Q: What does r2SCAN+rVV10 give for a free-standing rock-salt (Fm-3m) MgO(100) slab with 8 cation layers (2×2 slab model with a 35 Å² cross section, 1 H2O added to each of its two faces) (remark: not checked against measurements)?
A: The ⟨M–O⟩ bond length of 5-coordinated surface O atoms is 2.10 angstrom, the mean Bader charge of 5-coordinate oxygen at the surface is -1.66 e, the ⟨dM–H2O⟩ for 1-coordinate surface H2O is 2.19 angstrom and the net Bader charge averaged over surface H2O units each bonded to 1 metal ion is -0.06 e.